Computed values

Crystal  Symmetry  Theory  Drude plasma frequency [eV]  r.m.s. Fermi speed [×10⁵ m/s]  ρ·λ [×10⁻¹⁶ Ω m²]  Lowest plasma frequency ω_p [eV]  Maximum plasma energy ħω_p [eV]  Resistivity scaling figure of merit ρλ for the best axis [×10⁻¹⁶ Ω m²]
CuRu2O6  C2  r2SCAN+U  0.76  1.28  120  0.57  0.95  77.9